Computed values

crystal & symmetry & functional & remark & ΔH$_{f}$ [eV per atom] \\
\hline
Nb$_{4}$CAs$_{3}$ & P3m1, No. 156 & r²SCAN & - & -0.51 \\
SnSiO$_{4}$ & P2$_{1}$, No. 4 & r²SCAN & doubtful: it includes the strain energy of another functional's geometry & -2.20 \\
CaNi$_{9}$Ag$_{2}$ & P6$_{3}$/mmc, No. 194 & GGA-PBE & - & 0.02 \\
BaAgBi & P63/mmc & MACE-MPA-0 (machine-learned potential) & - & -0.67 \\